{"formula": "BaCa2Mg2Sn2", "sg": "R-3m", "case": "Zn substituting for Mg, 1 in 8", "xc": "optB88-vdW", "remark": "doubtful: it includes the strain energy of another functional's geometry", "substitution energy [eV]": -0.3}
{"formula": "Ba2Bi", "sg": "I4/mmm", "case": "As substituting for Bi, 1 in 10", "xc": "DFT (PBEsol)", "substitution energy [eV]": 0.0}
{"formula": "La2PdAu3Ge4", "sg": "P-4m2", "case": "In substituting for Ge (site 2 of 3), 1 in 16", "xc": "PET-OMAD-S (machine-learned potential)", "substitution energy [eV]": 0.0}
{"formula": "In3AsSb2", "sg": "P1", "case": "Ge substituting for In (next to 3 As, 2 In and 1 Sb), 1 in 18", "xc": "DFT (r2SCAN)", "remark": "doubtful: it includes the strain energy of another functional's geometry", "substitution energy [eV]": 0.7}
{"formula": "infinite-layer CaCuO2", "case": "rhodium-for-copper substitution, site fraction 1/8", "xc": "DFT (r2SCAN)", "remark": "doubtful", "substitution energy [eV]": 0.6}
{"formula": "Sn5Ge7", "sg": "P3", "case": "Bi substituting for Sn (next to 1 Ge and 3 Sn), 1 in 15", "xc": "MACE-MPA-0 (machine-learned potential)", "substitution energy [eV]": 0.4}
{"formula": "Sr-Ca-Ag compound SrCaAg2", "sg": "P4/mmm", "case": "yttrium-for-strontium substitution, site fraction 1/8", "xc": "DFT (PBEsol)", "substitution energy [eV]": 0.0}
{"formula": "Sc-Zn compound ScZn2", "sg": "P6_3/mmc", "case": "indium-for-zinc substitution (6-fold site), site fraction 1/24", "xc": "r2SCAN+SOC", "remark": "doubtful: it includes the strain energy of another functional's geometry", "substitution energy [eV]": 0.1}
{"formula": "Zr4AuAs", "sg": "P4/mcc", "case": "Ti substituting for Zr, 1 in 16", "xc": "DFT (r2SCAN)", "substitution energy [eV]": 0.5}
{"formula": "Ga2Al2P3Sb", "sg": "Pm", "case": "selenium-for-antimony substitution, site fraction 1/4", "xc": "SevenNet-0+D3(BJ) (machine-learned potential)", "substitution energy [eV]": -1.2}
{"formula": "magnesium carbide MgC2", "sg": "P4_2/mnm", "case": "germanium-for-magnesium substitution, site fraction 1/16", "xc": "r2SCAN+SOC", "substitution energy [eV]": 4.6}
{"formula": "niobium tin platinum sulfide NbSnPtS6", "sg": "P3m1", "case": "tantalum-for-platinum substitution, site fraction 1/4", "xc": "hybrid DFT (HSE06)", "remark": "doubtful: it includes the strain energy of another functional's geometry", "substitution energy [eV]": -1.0}